{"compound": "amorphous In-Ga-O with In:Ga = 3:1", "system": "O atom (bonded to 3 In at 2.06 to 2.09 Å) (the higher in coupling of 2 such), no defects, quench #7", "method": "LAK on r²SCAN geometries", "remark": "such values missed their lab check; a learned potential made the glass", "nuclear quadrupole coupling constant C_Q of ¹⁷O [MHz]": 5.03}
{"compound": "4H-silicon carbide", "space_group": "P63mc", "system": "defect pair of vanadium incorporated on the Si sublattice and the H interstitial, 4H polytype, charge -1, spin 1/2, on the hexagonal site of Si, about Cs symmetry, nucleus: V with 1 H at 1.66 Å and 4 C at 1.97 to 2.07 Å, part of the defect and with the most spin", "method": "r²SCAN on HSE06 geometries", "site spin magnetisation (Voronoi-cell integration) [electrons]": 0.941}